Computed values

[RPBE//r2SCAN+rVV10] fluorinated wurtzite ZnO(10-10), with 11.9 F per nm², reaction Zn(OiPr)* + F* + iPrOH(g) → Zn(OiPr)2* + HF(g) at a top Zn atom (originally bonded to 4 F and 1 O), 1.34 nm² cell (remark: not checked against measurements; the surface is metastable, as it has a lower form): reaction energy ΔE for taking up the ligand = 0.65 eV